Computed values

| Compound | Space group | Case | Method | Remark | Result |
|---|---|---|---|---|---|
| Hf6WSi | Pm-3 | - | PET-OMAD-S (machine-learned potential) | - | longitudinal speed of sound in a polycrystal 3.628 km/s; transverse speed of sound in a polycrystal 1.815 km/s; elastic Debye temperature 225.4 K |
| MnPtCo4 | Cmmm, orthorhombic | - | HSE | - | formation energy -0.33 eV/atom |
| tetragonal TaRu | - | +1.5% strain applied along the [001] axis | DFT-LDA | - | reflectance at 589 nm 52.91 %; refractive index at 589 nm 4.009; extinction coefficient at 589 nm 2.994; refractive index at 193 nm 1.328; extinction coefficient at 193 nm 2.962 |
| Ti4TaAl5 | P4/mmm, tetragonal | - | r2SCAN+rVV10 | doubtful: it includes the strain energy of another functional's geometry | formation energy -0.42 eV/atom |
| Cd3ZnS3Se | R3m, rhombohedral | - | BEEF-vdW | - | density of states within about 0.2 eV of the Fermi level 0.096 states/eV per atom |
| CoPt7 | Fm-3m, cubic | spin-polarized, FM | HSE | doubtful | net magnetic moment 0.65 μB/atom |
| CuAl2Se4 | R-3m, rhombohedral | - | HSE06+D3(BJ) | doubtful: it includes the strain energy of another functional's geometry | formation energy -0.65 eV/atom |
| NbW2S3Te3 | Cm | +2.4% biaxial strain in the (100) plane, other dimensions held | r2SCAN+D3(BJ) | - | density of states within about 0.2 eV of the Fermi level 0.333 states/eV per atom; energy relative to the unstrained cell 11.05 meV/atom; mean in-plane stress, positive in tension 3.156 GPa |